CaRhIrSn2 [P4/nmm, no. 129], (100) face, slab thickness = 6.6 Å
functional: r2SCAN
D(E) averaged from about 0.2 eV below to about 0.2 eV above E_F: 0.448 states/eV per atom

Au8Sb, (110) surface slab, ≈13 Å thick, Au → Ag substitution at the outermost Au sites
functional: HISS
D(E) averaged from about 0.2 eV below to about 0.2 eV above E_F: 0.261 states/eV per atom

LaZrPd2 [P4/mmm, no. 123], (110) face, slab thickness = 9.5 Å
functional: AM05
remark: doubtful
D(E) averaged from about 0.2 eV below to about 0.2 eV above E_F: 0.978 states/eV per atom

La6PSb5 [C2/m, no. 12], (010) face, slab thickness = 6.8 Å
functional: LDA
remark: doubtful
D(E) averaged from about 0.2 eV below to about 0.2 eV above E_F: 0.642 states/eV per atom

Fe4Co3 [R-3m, no. 166], (0001) face, slab thickness = 11.3 Å
functional: BEEF-vdW
D(E) averaged from about 0.2 eV below to about 0.2 eV above E_F: 0.683 states/eV per atom
near-E_F spin polarization: -53.91 %
maximum spin magnetic moment on a single atom: 3.012 μB

Hf2ZrTiN4 [R-3m, no. 166], (11-20) face, slab thickness = 4.7 Å
functional: PBEsol
D(E) averaged from about 0.2 eV below to about 0.2 eV above E_F: 0.593 states/eV per atom

RuCo2Al3 [P4/mmm, no. 123], (110) face, slab thickness = 6.1 Å
functional: PBEsol
D(E) averaged from about 0.2 eV below to about 0.2 eV above E_F: 1.075 states/eV per atom

Sc2Cr2CSi2 [C2/m, no. 12]
functional: r2SCAN+SOC
D(E) averaged from about 0.2 eV below to about 0.2 eV above E_F: 0.334 states/eV per atom

Ce2O2S [P-3m1], (10-11) surface, 12.1 Å film
functional: PBEsol
D(E) averaged from about 0.2 eV below to about 0.2 eV above E_F: 2.393 states/eV per atom
near-E_F spin polarization: 93.15 %
maximum spin magnetic moment on a single atom: 0.809 μB

MoRu2Al [P4/mmm, no. 123], (110) face, slab thickness = 4.2 Å
functional: r2SCAN+SOC
D(E) averaged from about 0.2 eV below to about 0.2 eV above E_F: 0.721 states/eV per atom

Hf2Zr3Se4Te6 [Cm, no. 8], free-standing 2D crystal, 2-layer-thick film
functional: rVV10
D(E) averaged from about 0.2 eV below to about 0.2 eV above E_F: 0.218 states/eV per atom

Ta2C [P-31m], (10-10) surface, 17.1 Å film
functional: LDA
D(E) averaged from about 0.2 eV below to about 0.2 eV above E_F: 0.485 states/eV per atom

Ti2AlC [R3m], (11-20) surface, 6.1 Å film
functional: HISS
D(E) averaged from about 0.2 eV below to about 0.2 eV above E_F: 0.582 states/eV per atom

Ru3Ir2NiAl2 [P4/mmm, no. 123]
functional: optB88-vdW
D(E) averaged from about 0.2 eV below to about 0.2 eV above E_F: 0.722 states/eV per atom

Zr2CoGe2 [C2/m, no. 12], (010) face, slab thickness = 3.9 Å
functional: r2SCAN
D(E) averaged from about 0.2 eV below to about 0.2 eV above E_F: 0.983 states/eV per atom

Ti2WAl [Fm-3m], (110) surface, 11.1 Å film
functional: HSE06
D(E) averaged from about 0.2 eV below to about 0.2 eV above E_F: 0.674 states/eV per atom

Ta5W6Mo [Immm, no. 71], (001) face, slab thickness = 6.8 Å
functional: HSEsol
D(E) averaged from about 0.2 eV below to about 0.2 eV above E_F: 0.760 states/eV per atom

Ca2Al3 [Fdd2, no. 43], (100) face, slab thickness = 7.6 Å
functional: TASK
D(E) averaged from about 0.2 eV below to about 0.2 eV above E_F: 0.523 states/eV per atom

cobalt digermanide [C2/m, no. 12]
functional: HISS
D(E) averaged from about 0.2 eV below to about 0.2 eV above E_F: 0.317 states/eV per atom

ZrTa3Ga2 [Fmm2, no. 42]
functional: AM05
D(E) averaged from about 0.2 eV below to about 0.2 eV above E_F: 0.500 states/eV per atom

CoNiInSb [P2_1, no. 4], (100) face, slab thickness = 19.4 Å
functional: r2SCAN-L
D(E) averaged from about 0.2 eV below to about 0.2 eV above E_F: 0.648 states/eV per atom

Mg2YAu [Cmcm], (001) surface, 12.0 Å film
functional: r2SCAN
D(E) averaged from about 0.2 eV below to about 0.2 eV above E_F: 0.643 states/eV per atom

D022 MoNi3 [I4/mmm]
functional: PBEsol
D(E) averaged from about 0.2 eV below to about 0.2 eV above E_F: 0.752 states/eV per atom
average v_F: 3.082 10⁵ m/s
G_Hill: 107.7 GPa
E_VRH: 283.9 GPa
elastic constant C11: 350.6 GPa
elastic constant C12: 229.3 GPa

HfTi3C2N2 [R3m], (11-20) surface, 4.6 Å film
functional: HSE12
D(E) averaged from about 0.2 eV below to about 0.2 eV above E_F: 0.190 states/eV per atom